Simulation summary

formula	system	theory	remark	0 K thermochemical threshold energy [eV]
gas-phase dissociative electron attachment e⁻ + GeMe2(vinyl) → GeMe2⁻ + C2H3	-	B2GP-PLYP-D3(BJ)//ωB97X-D3(BJ)	not checked against measurements	2.01
the gas-phase ion-pair formation e⁻ + SnF4(AsH3) → SnF4⁻ + AsH3⁺ + e⁻	-	PBE0-D3(BJ)//ωB97X-D3(BJ)	not checked against measurements	7.68
dissociative electron attachment to gas-phase GeCl2(py) yielding GeCl2⁻ and pyridine	py: pyridine	r²SCAN-D4//ωB97X-D3(BJ)	not checked against measurements	-0.50
gas-phase dissociative electron attachment e⁻ + SbPhCl2 → SbCl2⁻ + Ph	-	PBE0-D3(BJ)//ωB97X-D3(BJ)	not checked against measurements; a ground state's spin is unsure	1.06
the gas-phase dissociative ionization e⁻ + SiMe(OH)3 → Si(OH)3 + CH3⁺ + 2 e⁻	-	ωB97M-V//ωB97X-D3(BJ)	not checked against measurements	13.95
gas-phase electron-impact dissociative ionization ScF2 + e⁻ → F⁺ + ScF + 2e⁻	-	CCSD(T)//ωB97X-D3(BJ)	not checked against measurements	23.76
the gas-phase dissociative ionization e⁻ + NbO(NH2)2 → Nb(NH2)2⁺ + O + 2 e⁻	-	CCSD(T)//ωB97X-D3(BJ)	not checked against measurements; some of this molecule's thresholds have a large triples correction	14.35
H-loss channel forming TaCl3⁻ in DEA to gaseous TaHCl3	-	B2GP-PLYP-D3(BJ)//ωB97X-D3(BJ)	not checked against measurements; a ground state's spin is unsure	1.54
gas-phase dissociative ionization e⁻ + PCl2(OSiMe3) → PCl2⁺ + OSiMe3 + 2 e⁻	-	PBE0-D3(BJ)//ωB97X-D3(BJ)	not checked against measurements	12.94
reaction Mo(CO)3(g) + e⁻ → Mo(CO)2⁻(g) + CO⁺(g) + e⁻	-	PBE0-D3(BJ)//ωB97X-D3(BJ)	not checked against measurements	15.40
gas-phase dissociative electron attachment e⁻ + LaH(NHMe)2 → LaH(NHMe) + NHMe⁻	-	ωB97M-V//ωB97X-D3(BJ)	not checked against measurements	3.46
the gas-phase dissociative ionization e⁻ + InH(OiPr) → In(OiPr)⁺ + H + 2 e⁻	-	r²SCAN-D4//ωB97X-D3(BJ)	not checked against measurements	9.14
gas-phase ion-pair formation e⁻ + TiF(NMe2) → TiF⁺ + NMe2⁻ + e⁻	-	r²SCAN-D4//ωB97X-D3(BJ)	not checked against measurements	10.22
the gas-phase dissociative electron attachment e⁻ + GaH3(thf) → GaH3⁻ + THF	thf: tetrahydrofuran	r²SCAN-D4//ωB97X-D3(BJ)	not checked against measurements	0.29
electron-induced heterolytic cleavage ReCl3 → ReCl2⁺ + Cl⁻ in the gas phase	-	CCSD(T)//ωB97X-D3(BJ)	not checked against measurements	8.60
gas-phase ion-pair formation e⁻ + Hf(NMe2)(OH) → Hf(NMe2)⁺ + OH⁻ + e⁻	-	CCSD(T)//ωB97X-D3(BJ)	not checked against measurements; spin-contaminated	9.85